Computed values

Q: What does WC give for MnS [No. 194] (remark: doubtful)?
A: The near-Fermi-level density of states (DOS, window half-width ≈ 0.2 eV) is 0.092 states/eV per atom.

Task: estimate the GGA-PBEsol result for AlCu [No. 129].
Answer: near-Fermi-level density of states (DOS, window half-width ≈ 0.2 eV) 0.248 states/eV per atom and ΔE relative to the CsCl-type structure 21.91 meV/atom

Task: estimate the optB88-vdW result for Sn2SSe3 [No. 156].
Answer: near-Fermi-level density of states (DOS, window half-width ≈ 0.2 eV) 0.506 states/eV per atom

Task: estimate the PW91+SOC result for rocksalt CdTe.
Answer: near-Fermi-level density of states (DOS, window half-width ≈ 0.2 eV) 0.476 states/eV per atom and average vF 4.833 10⁵ m/s

Task: estimate the GGA-PBEsol result for Cr2VAs2I2 [No. 12] ((001) biaxial strain, ε∥ = +2%, ε⊥ = 0) (remark: doubtful).
Answer: near-Fermi-level density of states (DOS, window half-width ≈ 0.2 eV) 0.342 states/eV per atom and spin polarisation near the Fermi level 85.71 %

Q: What does revTPSS give for CoNi3SiGe3 [Pm]?
A: The near-Fermi-level density of states (DOS, window half-width ≈ 0.2 eV) is 0.289 states/eV per atom.

Q: What does LDA give for Ge2BiInTe5 [R3m] (at 3 GPa)?
A: The near-Fermi-level density of states (DOS, window half-width ≈ 0.2 eV) is 0.274 states/eV per atom.

Q: What does GGA-PBEsol give for RuCoNiAl6 [No. 156] (cell parameters taken from RuCoNiSi6)?
A: The near-Fermi-level density of states (DOS, window half-width ≈ 0.2 eV) is 0.446 states/eV per atom.

Q: What does SCAN give for WVC2 [Pmm2] (+2.4% shear strain between [001] and [100])?
A: The near-Fermi-level density of states (DOS, window half-width ≈ 0.2 eV) is 0.731 states/eV per atom and the average vF is 2.941 10⁵ m/s.

Q: What does PBE+D3(BJ) give for Sn2S3Se [No. 156]?
A: The near-Fermi-level density of states (DOS, window half-width ≈ 0.2 eV) is 0.361 states/eV per atom.

Task: estimate the GGA-PBE result for Hf4CN3 [No. 65].
Answer: near-Fermi-level density of states (DOS, window half-width ≈ 0.2 eV) 0.274 states/eV per atom

Q: What does AM05 give for Sr2TiRuO6 [No. 87] ((001) plane strained biaxially by +0.8%)?
A: The near-Fermi-level density of states (DOS, window half-width ≈ 0.2 eV) is 0.344 states/eV per atom, the spin polarisation near the Fermi level is -28.51 % and the largest single-site spin moment (m_max) is 1.264 μB.

Q: What does WC give for MoAg [Cmmm] (-2.4% biaxial strain in the (010) plane)?
A: The near-Fermi-level density of states (DOS, window half-width ≈ 0.2 eV) is 0.712 states/eV per atom and the average vF is 5.705 10⁵ m/s.

Q: What does GGA-PBE give for Ti2GeSi3 [No. 38]?
A: The near-Fermi-level density of states (DOS, window half-width ≈ 0.2 eV) is 0.844 states/eV per atom.

Task: estimate the GGA-PBE result for Zr2N [No. 136].
Answer: near-Fermi-level density of states (DOS, window half-width ≈ 0.2 eV) 0.524 states/eV per atom

Q: What does rev-vdW-DF2 give for TiNbS4 [P-6m2]?
A: The near-Fermi-level density of states (DOS, window half-width ≈ 0.2 eV) is 0.510 states/eV per atom.